Computed values

We ran r2SCAN on YNbSn (P4/nmm) and found that its log moment slope with log volume is -0.73 and its hydrostatic bulk modulus is 94.6 GPa.
When Ni₄Pt (I4/m, #87) is calculated with r2SCAN, the log moment slope with log volume is 0.76 and the hydrostatic bulk modulus is 224 GPa.
We ran r2SCAN on NiAu2 (I4/mmm) and found that its log moment slope with log volume is 2.44 and its hydrostatic bulk modulus is 151 GPa.
When CoPtIrO₆ (P-31c, #163) is calculated with r2SCAN+U, the log moment slope with log volume is 0.47 and the hydrostatic bulk modulus is 136 GPa.
When Sc₄Hf (Cmmm, #65) is calculated with r2SCAN, the log moment slope with log volume is 2.26 and the hydrostatic bulk modulus is 62.3 GPa.
When SrGaTeO₆ (P-31c, #163) is calculated with r2SCAN, the log moment slope with log volume is 0.06 and the hydrostatic bulk modulus is 89.3 GPa.
When Y₂Rh₂O₇ (Fd-3m, #227) is calculated with r2SCAN, the log moment slope with log volume is 0.04 and the hydrostatic bulk modulus is 209 GPa.
We ran r2SCAN on Ti₂CrIr (Fm-3m, #225) and found that its log moment slope with log volume is 3.53 and its hydrostatic bulk modulus is 187 GPa.
We ran r2SCAN+U on LaTi₃O₇ (P2₁/m, #11) and found that its log moment slope with log volume is 1.97 and its hydrostatic bulk modulus is 144 GPa.
We ran r2SCAN on Ir₂FeGa (Fm-3m, #225) and found that its log moment slope with log volume is 0.29 and its hydrostatic bulk modulus is 252 GPa.
When Y₁₂Cu₆Bi (Im-3, #204) is calculated with r2SCAN, the log moment slope with log volume is -4.46 and the hydrostatic bulk modulus is 54.8 GPa.
When ScHf2Ga2 (P4/mbm) is calculated with r2SCAN, the log moment slope with log volume is 0.81 and the hydrostatic bulk modulus is 115 GPa.
We ran r2SCAN on Ti₅VS₁₀ (P-1, #2) and found that its log moment slope with log volume is 4.04 and its hydrostatic bulk modulus is 54.3 GPa.
When MgMnP (P4/nmm) is calculated with r2SCAN, the log moment slope with log volume is 1.25 and the hydrostatic bulk modulus is 67.2 GPa.
We ran r2SCAN on TmMn₂Ge₂ (I4/mmm, #139) (remark: 4f moments left out) and found that its log moment slope with log volume is 0.75 and its hydrostatic bulk modulus is 87.2 GPa.
We ran r2SCAN on Ba₂HfRuO₆ (Fm-3m, #225) and found that its log moment slope with log volume is 0.10 and its hydrostatic bulk modulus is 178 GPa.
When CaFeNiAs₂ (I-4m2, #119) is calculated with r2SCAN, the log moment slope with log volume is 0.71 and the hydrostatic bulk modulus is 57.2 GPa.
We ran r2SCAN+rVV10 on NiCrSe₄ (C2/m, #12) and found that its log moment slope with log volume is 0.43 and its hydrostatic bulk modulus is 41.9 GPa.
When Nb₂Mn₃Ru (P6₃/mmc, #194) is calculated with r2SCAN, the log moment slope with log volume is 1.44 and the hydrostatic bulk modulus is 157 GPa.
We ran r2SCAN on Ti₃Co₂Al₃ (P-62m, #189) and found that its log moment slope with log volume is 3.18 and its hydrostatic bulk modulus is 137 GPa.
We ran r2SCAN on CrFe₂Rh (I-4m2, #119) and found that its log moment slope with log volume is 0.87 and its hydrostatic bulk modulus is 162 GPa.
We ran r2SCAN on CeCr₂Al₂₀ (Fd-3m, #227) and found that its log moment slope with log volume is 3.28 and its hydrostatic bulk modulus is 93.7 GPa.
When HfZr2Fe3 (P4/mmm) is calculated with r2SCAN, the log moment slope with log volume is 3.96 and the hydrostatic bulk modulus is 131 GPa.
We ran r2SCAN on CeZnSbO (P4/nmm, #129) and found that its log moment slope with log volume is 0.21 and its hydrostatic bulk modulus is 62.7 GPa.
When Co4Pd3 (I4/mmm) is calculated with r2SCAN, the log moment slope with log volume is 0.30 and the hydrostatic bulk modulus is 192 GPa.
We ran r2SCAN on ZrMnAs2 (P4/nmm) and found that its log moment slope with log volume is 0.74 and its hydrostatic bulk modulus is 111 GPa.
When Ba₅Ag₂Zn (I4/mcm, #140) is calculated with r2SCAN, the log moment slope with log volume is 0.03 and the hydrostatic bulk modulus is 17.1 GPa.
We ran r2SCAN on W₃CrB₄ (Imm2, #44) and found that its log moment slope with log volume is 2.79 and its hydrostatic bulk modulus is 325 GPa.
We ran r2SCAN on CuZnF₅ (P2₁/c, #14) and found that its log moment slope with log volume is -0.25 and its hydrostatic bulk modulus is 48.7 GPa.
When Ni₁₂Al₄C (P4/mmm, #123) is calculated with r2SCAN, the log moment slope with log volume is 2.83 and the hydrostatic bulk modulus is 201 GPa.
When TiZnIn (P6₃/mmc, #194) is calculated with r2SCAN, the log moment slope with log volume is 3.09 and the hydrostatic bulk modulus is 95.0 GPa.
When Ti₂V₂Mo (C2/m, #12) is calculated with r2SCAN, the log moment slope with log volume is 17.4 and the hydrostatic bulk modulus is 127 GPa.